We ran WC on Ni₃Ru₅ in Im3̄m, #229 and found that its electronic density of states near the Fermi level (within about 0.2 eV) is 1.313 states/eV per atom, its spin polarization near E_F is 20.27 % and its maximum local spin moment is 0.400 μ_B. When In₂O₃ in P3̄m1, #164 (in the Gd₂O₃ lattice) is calculated with PBEsol (remark: doubtful), the electronic density of states near the Fermi level (within about 0.2 eV) is 0.028 states/eV per atom. We ran PBE on HfSnTe₄ in P3̄m1, #164 and found that its electronic density of states near the Fermi level (within about 0.2 eV) is 0.349 states/eV per atom. When CdHfIn₂O₆ in P6̄m2, #187 is calculated with MS2, the electronic density of states near the Fermi level (within about 0.2 eV) is 0.104 states/eV per atom. We ran r2SCAN on PPb₂S₆Sc in Fm3̄m, #225 and found that its electronic density of states near the Fermi level (within about 0.2 eV) is 0.392 states/eV per atom. When HgPbTe₂ in R3̄m, #166 (at p = 4 GPa) is calculated with LAK, the electronic density of states near the Fermi level (within about 0.2 eV) is 0.316 states/eV per atom and the average electron speed at the Fermi level is 7.066 10⁵ m/s. When ordered SnS₁.₅Se₀.₅ in P3m1, #156 (in the W₂S₃Se lattice) is calculated with LDA, the electronic density of states near the Fermi level (within about 0.2 eV) is 0.487 states/eV per atom. We ran PW91 on TaW in Cmmm (+3% uniaxial strain along [010]) and found that its electronic density of states near the Fermi level (within about 0.2 eV) is 0.724 states/eV per atom and its average electron speed at the Fermi level is 6.626 10⁵ m/s. When a two-dimensional structure of HfSe₆Sr is calculated with LDA, the electronic density of states near the Fermi level (within about 0.2 eV) is 0.343 states/eV per atom. We ran vdW-DF2 on rock salt LaSb (remark: doubtful) and found that its electronic density of states near the Fermi level (within about 0.2 eV) is 0.095 states/eV per atom. We ran WC on CaCu5-type Ni₅Y (under biaxial strain of +2% in the (0001) plane) and found that its electronic density of states near the Fermi level (within about 0.2 eV) is 1.090 states/eV per atom, its spin polarization near E_F is -18.67 % and its maximum local spin moment is 0.329 μ_B. We ran WC on MnCoPd2 in Pmmm (+1% uniaxial strain along [001], other dimensions held) and found that its electronic density of states near the Fermi level (within about 0.2 eV) is 0.859 states/eV per atom, its average electron speed at the Fermi level is 3.007 10⁵ m/s, its spin polarization near E_F is -63.33 % and its maximum local spin moment is 3.769 μ_B. We ran rev-vdW-DF2 on TaReTe4 in P-6m2 and found that its electronic density of states near the Fermi level (within about 0.2 eV) is 0.809 states/eV per atom. When ZnSe in Fm-3m is calculated with LDA, the electronic density of states near the Fermi level (within about 0.2 eV) is 0.296 states/eV per atom, the average electron speed at the Fermi level is 5.366 10⁵ m/s and the energy difference ΔE with respect to the zincblende phase is 263.9 meV atom⁻¹. When a two-dimensional structure of HfSe₆VZr is calculated with PW91, the electronic density of states near the Fermi level (within about 0.2 eV) is 0.673 states/eV per atom, the spin polarization near E_F is 37.59 % and the maximum local spin moment is 1.696 μ_B. When AgC₂ZnZr in I4̄m2, #119 (under biaxial strain of -1.6% in the (001) plane) is calculated with revPBE, the electronic density of states near the Fermi level (within about 0.2 eV) is 0.442 states/eV per atom, the E(ε) − E(0) is 6.212 meV atom⁻¹ and the average in-plane stress (tensile positive) is -3.100 GPa. When NiZnSn2 in P-3m1 (at 2.5 GPa) is calculated with PBE, the electronic density of states near the Fermi level (within about 0.2 eV) is 0.370 states/eV per atom and the average electron speed at the Fermi level is 9.123 10⁵ m/s. When a two-dimensional structure of HfS₂SeSn₂Te₃ (in-plane ε_xx = ε_yy = +1%) is calculated with PBE, the electronic density of states near the Fermi level (within about 0.2 eV) is 0.231 states/eV per atom, the E(ε) − E(0) is 1.831 meV atom⁻¹ and the mean normal membrane stress (tension positive) is 0.613 N/m. We ran rSCAN on TaW2N3 in P-6m2 and found that its electronic density of states near the Fermi level (within about 0.2 eV) is 0.386 states/eV per atom. We ran PBE+U on Ag₂MoO₆Re in R3̄, #148 and found that its electronic density of states near the Fermi level (within about 0.2 eV) is 0.286 states/eV per atom. We ran PBEsol on MgZr₃ in Pm3̄m, #221 and found that its electronic density of states near the Fermi level (within about 0.2 eV) is 1.036 states/eV per atom, its Voigt–Reuss–Hill shear modulus is 45.01 GPa, its Young's modulus E in the Hill approximation is 114.9 GPa, its single-crystal elastic constant C11 is 127.5 GPa, its single-crystal elastic constant C12 is 64.79 GPa and its single-crystal elastic constant C44 is 57.33 GPa. When CoSn₂ in I4/mcm, #140 (+3% biaxial (001) strain at constant perpendicular cell length) is calculated with revPBE, the electronic density of states near the Fermi level (within about 0.2 eV) is 0.520 states/eV per atom. When ZrTi2VSi4 in Pmm2 is calculated with LDA (remark: doubtful: the k-mesh, or the interpolation on it, may be too coarse), the electronic density of states near the Fermi level (within about 0.2 eV) is 0.577 states/eV per atom. When Zn in R-3m is calculated with r2SCAN+D3(BJ), the electronic density of states near the Fermi level (within about 0.2 eV) is 0.243 states/eV per atom and the average electron speed at the Fermi level is 14.31 10⁵ m/s. We ran PBE+D3 on Ga in Im-3m and found that its electronic density of states near the Fermi level (within about 0.2 eV) is 0.407 states/eV per atom and its total energy with respect to the Cmce structure is 30.87 meV atom⁻¹. When Ag₂Li in P3̄m1, #164 is calculated with PBE+D3, the electronic density of states near the Fermi level (within about 0.2 eV) is 0.295 states/eV per atom and the average electron speed at the Fermi level is 11.05 10⁵ m/s. We ran PBEsol on B₃C₅Rb in Amm2, #38 (in the CsB₃C₅ lattice) and found that its electronic density of states near the Fermi level (within about 0.2 eV) is 0.178 states/eV per atom. When Fe2Pt2Co3 in I4/mmm (+1.5% biaxial strain in the (100) plane) is calculated with PBE, the electronic density of states near the Fermi level (within about 0.2 eV) is 1.076 states/eV per atom, the spin polarization near E_F is -67.70 %, the maximum local spin moment is 2.792 μ_B, the E(ε) − E(0) is 6.121 meV atom⁻¹ and the average in-plane stress (tensile positive) is 5.262 GPa. When rock salt AsY is calculated with PBE, the electronic density of states near the Fermi level (within about 0.2 eV) is 0.112 states/eV per atom, the Voigt–Reuss–Hill shear modulus is 51.31 GPa, the Young's modulus E in the Hill approximation is 125.8 GPa, the single-crystal elastic constant C11 is 180.0 GPa, the single-crystal elastic constant C12 is 24.98 GPa and the single-crystal elastic constant C44 is 38.69 GPa. We ran PBEsol on AgCu₂Sn in R3m, #160 (at p = 8 GPa) and found that its electronic density of states near the Fermi level (within about 0.2 eV) is 0.208 states/eV per atom. We ran LDA on Al in Fm3̄m, #225 and found that its electronic density of states near the Fermi level (within about 0.2 eV) is 0.378 states/eV per atom, its average electron speed at the Fermi level is 14.95 10⁵ m/s, its Voigt–Reuss–Hill shear modulus is 35.92 GPa, its Young's modulus E in the Hill approximation is 94.36 GPa, its single-crystal elastic constant C11 is 125.7 GPa and its single-crystal elastic constant C12 is 63.61 GPa. Experimentally, Al (Fm-3m) has a shear modulus of 26 GPa (fcc), a Young's modulus of 69 GPa (bulk), a C11 of 107.3 GPa (fcc, single crystal) and a C12 of 60.7 GPa (fcc, single crystal). When WC-type NNb in P6̄m2, #187 (+2% uniaxial deformation along [11̄00]) is calculated with PBE+SOC, the electronic density of states near the Fermi level (within about 0.2 eV) is 0.116 states/eV per atom.